First-principles data

Crystal  System  Theory  Remark  Mean phonon-defect scattering rate τ⁻¹ at 2 THz from the force-constant perturbation VK alone [ns⁻¹]  Mean phonon-defect scattering rate τ⁻¹ at 3 THz from the force-constant perturbation VK alone [ns⁻¹]  Mean phonon-defect scattering rate τ⁻¹ at 4 THz from the force-constant perturbation VK alone [ns⁻¹]  Mean phonon-defect scattering rate τ⁻¹ at 6 THz from the force-constant perturbation VK alone [ns⁻¹]  Mean phonon-defect scattering rate τ⁻¹ at 8 THz from the force-constant perturbation VK alone [ns⁻¹]  Mean phonon-defect scattering rate τ⁻¹ at 12 THz from the force-constant perturbation VK alone [ns⁻¹]
3C-silicon carbide  Gd on the Si site, charge -1, no free-carrier scattering, 1e20 defects/cm³  r2SCAN + T-matrix and Boltzmann transport  this method missed its lab check on dopants that give free carriers; the defect's scattering is probably a little low  0.42  2.6  13  250  160  43